{"formula": "wurtzite GaN", "sg": "P63mc", "case": "Mn on Ga's site next to a vacancy of Ga, charge -3, spin 2, about Cs symmetry, nucleus: Ga with 4 N at 1.87 to 1.97 Å, 3.14 Å from the atom with the most spin, mean of 2 alike", "xc": "HSE06", "remark": "may be spin-contaminated; the isotropic part lacks core polarization", "isotropic hyperfine parameter a(⁶⁹Ga) [MHz]": 39.9, "⁶⁹Ga anisotropic hyperfine parameter b (A∥ = a + 2b) [MHz]": 1.70}
{"formula": "β-Ga2O3", "sg": "C2/m", "case": "Be on Ga's site next to Zr on Ga's site, charge +1, spin 1/2, on the Ga site with 4 O at a mean 1.84 Å and the Ga site with 6 O at a mean 2.00 Å, about C1 symmetry, nucleus: Ga with 6 O at 1.92 to 2.11 Å, 2.11 Å from the atom with the most spin", "xc": "DD-PBE0 on HSE06 geometries", "remark": "the isotropic part lacks core polarization", "isotropic hyperfine parameter a(⁶⁹Ga) [MHz]": -45.4, "⁶⁹Ga anisotropic hyperfine parameter b (A∥ = a + 2b) [MHz]": -0.81}